According to r2SCAN, of the electrons alone, at long wavelengths, SrCaTi2O6 (space group #26) has a refractive index of 2.334 and a birefringence of 0.042.

At the r2SCAN level, lithium magnesium germanate (Li2MgGeO4) (space group #91) shows a V/N of 8.6 Å³/atom.

According to r2SCAN, copper chromium diselenide (CuCrSe2) (space group #160) (remark: or more) has an electron effective mass in the heaviest direction of 50 mₑ.

At the PBEsol with independent particles and HSE06's gap, at long wavelengths level, KAuPo (space group #51) (gap: HSE06, wavelength: 589, thickness: 500) shows a long-wavelength refractive index (IPA) of 2.78 and a Δn(ω→0) in the IPA of 1.035.

According to r2SCAN, Pd3In2S2 (space group R-3m) has a ρ of 7.67 g/cc, a decomposition energy ΔEd (compound minus competing phases) of 66 meV atom⁻¹, a cohesive energy of 3.83 eV per atom and an electronic density of states at the Fermi level N(EF) of 0.37 per eV per atom.

According to HSE06, Cd5Te4I2 (space group Cm) has a calculated direct gap Eg^dir of 1.95 eV.

According to r2SCAN, La8Pt7 (space group R-3) (no spin) has a formation energy from the elements of -1.15 eV per atom.

According to r2SCAN, La6LuIn (space group #225) has a ρ of 6.90 g/cc, a decomposition energy ΔEd (compound minus competing phases) of 39 meV atom⁻¹, a cohesive energy of 3.95 eV per atom and an electronic density of states at the Fermi level N(EF) of 1.29 per eV per atom.